We ran HSE on a magnesium-for-cobalt substitution (site 1 of 2) in Ca$_{3}$Co$_{2}$O$_{6}$ [No. 167] (site fraction 1/8) (remark: doubtful: it includes the strain energy of another functional's geometry) and found that its substitution energy is -1.64 eV.
When Sn substituting for In (next to 4 Ag and 6 Au) in Au3Ag2In3 [C2/m] (1 in 9) is calculated with HSE (remark: doubtful: it includes the strain energy of another functional's geometry), the substitution energy is 0.28 eV.
When a gold-for-niobium substitution in 1T-NbS$_{2}$ (site fraction 1/9) is calculated with PET-OMAD-S (machine-learned potential) (remark: doubtful: it includes the strain energy of another functional's geometry), the substitution energy is 4.43 eV.
We ran MACE-MPA-0 (machine-learned potential) on a carbon-for-oxygen substitution (next to 1 Cu) in Sr$_{2}$CuO$_{3}$ [No. 71] (site fraction 1/15) and found that its substitution energy is 7.10 eV.
We ran WC on a lead-for-strontium substitution in Sr$_{2}$SnO$_{4}$ [No. 138] (site fraction 1/8) and found that its substitution energy is 4.25 eV.
We ran rev-vdW-DF2 on a germanium-for-carbon substitution (site 6 of 6) in Ta$_{2}$NbSi$_{3}$C$_{6}$ [No. 156] (site fraction 1/24) (remark: doubtful: it includes the strain energy of another functional's geometry) and found that its substitution energy is 2.97 eV.
When a phosphorus-for-selenium substitution (next to 3 Cr and 1 In) in InCr$_{4}$CoSe$_{8}$ [No. 119] (site fraction 1/16) is calculated with SevenNet-l3i5 (machine-learned potential), the substitution energy is 0.50 eV.
When Ca substituting for La in La2Ir4CuP3 [P-4m2] (1 in 6) is calculated with rev-vdW-DF2 (remark: doubtful: it includes the strain energy of another functional's geometry), the substitution energy is 0.80 eV.
When Na substituting for Hf in cotunnite HfO2 [Pnma] (1 in 8) is calculated with mBEEF (remark: doubtful: it includes the strain energy of another functional's geometry), the substitution energy is 10.81 eV.
We ran r2SCAN+D3(BJ)-ATM on a titanium-for-lutetium substitution in pyrochlore Lu$_{2}$Sn$_{2}$O$_{7}$ (site fraction 1/8) (remark: doubtful: it includes the strain energy of another functional's geometry) and found that its substitution energy is 3.31 eV.
We ran AM05 on an iridium-for-niobium substitution (site 1 of 3) in Nb$_{5}$Si$_{3}$ [No. 69] (site fraction 1/20) (remark: doubtful: it includes the strain energy of another functional's geometry) and found that its substitution energy is 0.32 eV.
When Ti substituting for Sc in ScHf2Pt2 [P4/mbm] (1 in 6) is calculated with HSE, the substitution energy is 0.38 eV.
We ran r²SCAN on a nitrogen-for-carbon substitution (next to 6 V) in VTaCSi [No. 164] (site fraction 1/8) and found that its substitution energy is -0.88 eV.
We ran HSE on a palladium-for-iridium substitution (site 3 of 3) in W$_{2}$Ru$_{3}$Ir$_{3}$ [No. 6] (site fraction 1/12) and found that its substitution energy is 0.88 eV.
We ran r2SCAN+SOC on Al substituting for Si (site 5 of 5) in Sn3Si5C6Ge2 [P1] (1 in 10) (remark: doubtful: it includes the strain energy of another functional's geometry) and found that its substitution energy is -1.35 eV.
We ran r2SCAN+SOC on a lithium-for-gallium substitution in ZrAuGa$_{2}$ [No. 123] (site fraction 1/16) (remark: doubtful: it includes the strain energy of another functional's geometry) and found that its substitution energy is 0.09 eV.
When Ta substituting for Sc (site 1 of 2) in Sc6SnSe5 [C2/m] (1 in 24) is calculated with r²SCAN, the substitution energy is 3.79 eV.
When a platinum-for-rhodium substitution in MnRh$_{2}$S$_{4}$ [No. 141] (site fraction 1/8) is calculated with r2SCAN+rVV10, the substitution energy is 1.06 eV.
We ran GGA-PBEsol on an arsenic-for-sulfur substitution (site 1 of 2) in Ag$_{2}$Ga$_{2}$S$_{3}$Te [No. 5] (site fraction 1/12) and found that its substitution energy is 1.51 eV.
When a manganese-for-titanium substitution (site 1 of 2) in Ti$_{4}$ZnInO$_{2}$ [No. 187] (site fraction 1/16) is calculated with r²SCAN, the substitution energy is 1.31 eV.
When a rhodium-for-strontium substitution in cubic SrFeO$_{3}$ (site fraction 1/7) is calculated with r²SCAN, the substitution energy is 7.34 eV.
When Ta substituting for Ag in AgGaTe2 [I-42d] (1 in 8) is calculated with MACE-MPA-0+D3(BJ) (machine-learned potential), the substitution energy is 2.74 eV.
When an antimony-for-platinum substitution (6-fold site) in Pt$_{3}$Se$_{4}$ [No. 141] (site fraction 1/12) is calculated with PET-OMat-S (machine-learned potential), the substitution energy is 0.87 eV.
When a gallium-for-tin substitution (site 2 of 2) in CuSn$_{2}$Sb$_{3}$ [No. 9] (site fraction 1/12) is calculated with PET-MAD-S 1.6 (machine-learned potential), the substitution energy is -0.42 eV.
We ran r²SCAN on a lead-for-tin substitution in KSn$_{2}$I$_{5}$ [No. 69] (site fraction 1/8) and found that its substitution energy is -0.76 eV.
We ran PET-OMat-S (machine-learned potential) on a tellurium-for-antimony substitution (site 1 of 3) in Ga$_{4}$AlSb$_{5}$ [No. 119] (site fraction 1/15) and found that its substitution energy is -0.12 eV.
When an aluminum-for-mercury substitution in CdHgZn$_{2}$Te$_{4}$ [No. 8] (site fraction 1/4) is calculated with r²SCAN (remark: doubtful), the substitution energy is 0.26 eV.
We ran HSE on a gold-for-tin substitution in PbSnS$_{2}$ [No. 2] (site fraction 1/8) (remark: doubtful: it includes the strain energy of another functional's geometry) and found that its substitution energy is 0.92 eV.
We ran HSE on a niobium-for-scandium substitution in LaSc$_{2}$Ga$_{2}$ [No. 139] (site fraction 1/10) and found that its substitution energy is 0.93 eV.
We ran HSE06+D3(BJ) on a bromine-for-selenium substitution (next to 2 Bi and 1 Sb) in BiSbSe$_{2}$Te [No. 2] (site fraction 1/12) and found that its substitution energy is 0.08 eV.
We ran optB88-vdW on an antimony-for-titanium substitution in ZrTi$_{2}$N$_{4}$ [No. 63] (site fraction 1/12) (remark: doubtful: it includes the strain energy of another functional's geometry) and found that its substitution energy is 6.45 eV.
We ran HSE on a cobalt-for-germanium substitution (8-fold site) in Ca$_{5}$Ge$_{3}$O [No. 69] (site fraction 1/12) (remark: doubtful: it includes the strain energy of another functional's geometry) and found that its substitution energy is 1.39 eV.